First-principles data

With r2SCAN+rVV10, we obtain for the reaction P=O + H2 → P(H)-OH of one molecule with one P=O bond in phosphosilicate glass with one P to eight Si (modelled as Si32P4O74) (at one 1.45 Å bond picked for a low product, with the attacked P bonded to 4 O, and the double bond's O to 1 P, in the product) (remark: the glass is a bond-switching model) a Bader charge of the attacked P of 3.54 e, a Bader charge of the double bond's O of -1.42 e, a Bader charge of the molecule's attacking H of -0.50 e and a Bader charge of the transferred H of 0.68 e.
Calculations on the reaction P-O + HCl → P-Cl + H-O of one molecule with one P-O bond in borophosphosilicate glass with three B and two P to 14 Si (modelled as Si28B6P4O75) (at one 1.56 Å bond picked as typical, with the attacked P bonded to 4 O, and the leaving O to 1 P and 1 Si at an angle of 138° to the bond, with the molecule beside it, before it reacts) with r2SCAN+rVV10 (remark: the glass is a bond-switching model) yield a Bader charge of the attacked P of 3.77 e, a Bader charge of the leaving O of -1.59 e, a Bader charge of the molecule's Cl of -0.36 e and a Bader charge of the transferred H of 0.35 e.